Task: estimate the PBEsol on HSE06 geometries result for the complex formed by a phosphorus-for-silicon substitution and a carbon interstitial in 4H-silicon carbide (4H polytype, charge 0, spin 1/2, on the hexagonal site of Si, about Cs symmetry, nucleus: C with 4 Si at 1.85 to 1.91 Å, 2.67 Å from the atom with the most spin, mean of 2 alike).
Answer: A_iso(¹³C) 20.4 MHz, ¹³C anisotropic hyperfine parameter b (A∥ = a + 2b) 2.48 MHz and Voronoi atomic spin population ρ 0.024 electrons